Simulation summary

When P42/nmc-phase ZrO2 whose cation sites are 18.8% Y and whose O sites are 4.69% vacant, the vacancies compensating the dopant (zero stress, one Zr26Y6O61 special quasirandom structure (SQS)) is calculated with r2SCAN (remark: the same calculation in r2SCAN+rVV10 missed its lab check; the polar phase is strongly distorted; a more distorted form of the stress-free polar phase is lower; the tetragonal cell has distorted in this method; nearer to cubic than to tetragonal), the energy relative to the polar Pca21 phase is -66.4 meV per formula unit.
When layered hexagonal (held flat) Al0.75Sc0.25N with Si on 6.25% of the cation sites and compensating vacancies on 2.08% of the cation sites (stress-free, one quasi-random Al32Sc12Si3N48 cell) is calculated with HSE06 on r²SCAN+rVV10 geometries (remark: not checked against measurements), the highest filled level relative to the wurtzite phase's (aligned at the anions) is 0.47 eV and the lowest empty level relative to the wurtzite phase's (aligned at the anions) is -0.34 eV.
We ran ωB97X-D3(BJ) on gaseous SeI3⁺ (singlet, cation of: selenium triiodide) and found that its Se-I distance (center to ligand) is 2.467 Å, its smallest I-Se-I angle is 102 degrees and its largest I-Se-I angle is 103 degrees.
When gaseous GaMe2(OH) (name: hydroxodimethylgallium) is calculated with binary-encounter-Bethe (BEB) theory on Hartree-Fock orbitals with an ωB97M-V threshold (remark: not checked against measurements), the peak total electron-impact ionization cross section is 10.4 Å² and the electron energy at the peak of the ionization cross section is 80 eV.
When a C atom (bonded to H, 2 C and Sc; C-C 1.41 Å, C-Sc 2.49 Å; one of 10 alike) of intact adsorbed ScCp3 on (101)-oriented α-cristobalite SiO2 with a single-silanol surface concentration of 4.9 × 10¹⁴ cm⁻² (surface concentration Γ = 0.61 nm⁻²) is calculated with PBEsol ΔSCF on r²SCAN+rVV10 geometries (remark: its lab check passed, but had no case like this; partly dissociated, with a bond stretched by over 18%), the core-level C 1s binding energy (from the vacuum level of the adsorbate-free surface, calibrated to one measured line) is 289.39 eV.
We ran B2GP-PLYP-D3(BJ)//ωB97X-D3(BJ) on dissociative electron attachment to gas-phase CF3CF2CH3 yielding CH3CFCF3⁻ + F (parent molecule: 1,1,1,2,2-pentafluoropropane) (remark: not checked against measurements) and found that its thermochemical threshold energy at 0 K is 3.77 eV.
We ran rev-vdW-DF2 on the reaction CN* → C* + N* on Ru(0001) precovered with 3.9 CN per nm² (1.02 nm² cell) (remark: not checked against measurements) and found that its reaction energy (each species adsorbed separately) is -0.54 eV.
When the reaction LaCp3 → La(C5H5)2* + C5H5* (LaCp3 = tris(cyclopentadienyl)lanthanum) on bare tungsten(110) (A = 1.13 nm² per cell) is calculated with RPBE//r²SCAN+rVV10 (remark: not checked against measurements), the reaction energy (from the separated reactants to the adsorbed products) is -0.53 eV.